First-principles data

Calculations on the (10-14) surface of Al2(SeO4)3 (space group R-3) (ending in O over O and AlO) with r2SCAN meta-GGA yield an occupied surface-state energy referenced to the valence band top of 0.23 eV, a surface LUMO depth below the bulk conduction band minimum of 0.15 eV and a half the trace of the surface stress tensor (tensile positive) of 0.9 N/m.
Calculations on a dilute Hf solute in MnCoP (space group Pnma) with r2SCAN meta-GGA (remark: it replaces Mn) yield a ΔH_sol at saturation of 0.77 eV, a volume change of the host lattice of 9.2 Å³ per solute atom and a μ_solute of -0.1 μ_B.
Calculations on Ti3C2N (space group Immm) with r2SCAN meta-GGA yield a formation energy of -1.34 eV/atom.
With r2SCAN+rVV10, we obtain for the (1 0 0) face of C8H16FeN4Na2O4S2 (space group P2_1/c) (outermost layer H0.5O0.5 (out of HON), subsurface 0.5 H (out of 2 H), half a layer of Na, 1.5 H (out of 2 H), H0.5O0.5N (out of HON) and H) a change in distance of the outermost H atoms from the slab midplane on relaxation of 0.91 Å and a change in distance of the outermost O atoms from the slab midplane on relaxation of -0.06 Å.
Calculations on Cl on O's site in SrBiO3 (space group C2/c) (site 8f at 0.08 0.23 0.06, in equilibrium with the phases into which the crystal would decompose) with r2SCAN with HSE06 band edges (remark: further charges may be stable) yield an E_form (E_F at midgap) of 2.29 eV.
With HSE06 hybrid DFT, we obtain for the (10-11) face of huntite-type yttrium gallium borate (outermost layer 2 O, subsurface Ga, from the bulk band edges) an ionization potential of 8.88 eV.
Calculations on a C–H defect pair (C_{S}–H_{i}) in 2H-molybdenum disulphide (space group P6_3/mmc) with r2SCAN meta-GGA yield a pair binding energy (positive = bound) for (C_{S}-H_{i})^{-} from C_{S}^{-} + H_{i}^{0} of 3.48 eV.
With r2SCAN meta-GGA, we obtain for Ag hopping between interstitial positions in rutile tin dioxide (+2 charge state, unpaired electrons: 1) a barrier to migration in the [0 0 1] direction of 0.37 eV and an upper bound on the 3D migration barrier of 1.50 eV.
With r2SCAN with HSE06 band edges, we obtain for an Al antisite on the Ge site (Al_{Ge}) in half-Heusler LiAlGe (in the growth that favours it most) an E_form at the VBM (q = 0) of 0.94 eV and an E_form at the VBM (q = -1) of 0.95 eV.
Calculations on Si incorporated on the Hf sublattice (Si_{Hf}) in HfO2 (hafnia) (space group Pca2_1) with HSE06 hybrid DFT yield a net magnetic moment of the defect with charge +1 of 1 μ_B, a net magnetic moment of the defect with charge 0 of 0 μ_B, a net magnetic moment of the defect with charge -1 of 1 μ_B and a net magnetic moment of the defect with charge -2 of 0 μ_B.
Calculations on the (1-11) surface of Ba2NdMoO6 (space group P-1) (ending in O over O and O) with r2SCAN+U yield a change in distance of the outermost O atoms from the slab midplane on relaxation of -0.45 Å.
With r2SCAN meta-GGA, we obtain for the (0001) surface of ScZrIn (space group P63/mmc) (ending in half a plane of Zr over ScIn) a change in distance of the outermost Zr atoms from the slab midplane on relaxation of -0.32 Å.
Calculations on the (10-10) face of hexagonal delafossite YCuO2 (outermost layer CuO2, subsurface 2 Y) with r2SCAN meta-GGA yield an occupied surface-state energy referenced to the valence band top of 0.29 eV, a surface LUMO depth below the bulk conduction band minimum of 0.20 eV and a half the trace of the surface stress tensor (tensile positive) of 0.3 N/m.
Calculations on a Sr–W defect pair (Sr_{Hf}–W_{Hf}) in ordered Hf0.5Zr0.5O2 (space group Pc) (an ordered alloy) with HSE06 hybrid DFT (remark: some electrons of Sr_Hf–W_Hf(-5) may be the host's own; Sr_Hf–W_Hf(-5) may not be converged; some electrons of W_Hf(-3) may be the host's own) yield a pair binding energy (positive = bound) for (Sr_{Hf}-W_{Hf})^{5-} from Sr_{Hf}^{2-} + W_{Hf}^{3-} of -0.47 eV.
With HSE06 hybrid DFT, we obtain for the (3 3 1) face of Li2AgSb (space group F-43m) (outermost layer half a layer of Li, subsurface Ag, from the bulk band edges) an ionization potential of 3.51 eV.
Calculations on the (10-10) face of Ca2Zn6Ga (space group P-3m1) (outermost layer Zn, subsurface Ca) with r2SCAN meta-GGA yield a half the trace of the surface stress tensor (tensile positive) of -0.7 N/m.